Computed values

crystal, symmetry, system, functional, remark, reciprocal of the direction-averaged inverse hole effective mass [m_e], measured
tetragonal LiBGeS4, I-4, -, r2SCAN+D3(BJ), -, 0.662, -
tetragonal Sr2ZnN2, I4/mmm, "+2.25% biaxial strain in the (001) plane, other dimensions held", vdW-DF-C09, doubtful, 0.784, -
trigonal SrGaSiH, P3m1, -1% biaxial strain in the (0001) plane, PBE+D3(BJ), -, 0.560, -
zinc telluride, -, -, DFT (PBEsol), -, 0.185, hole mass 0.6 m_e (300 K)